reaction Al(CH3CH(CH2)CH3)2(iPr-amd)* → Al(CH3CH(CH2)CH3)2* + iPr-amd* on Al/Cu-terminated θ-CuAl2(101), iPr-amd: N,N'-diisopropylacetamidinate by rev-vdW-DF2 (remark: the surface itself rearranges) => breaking Al-N bond distance at the TS 2.80 Å, absolute value of the transition-state imaginary frequency, frozen slab 75 cm-1, net QTAIM charge on the adsorbate in the transition state -0.59 e, ZPE(TS) − ZPE(reactant state) -0.03 eV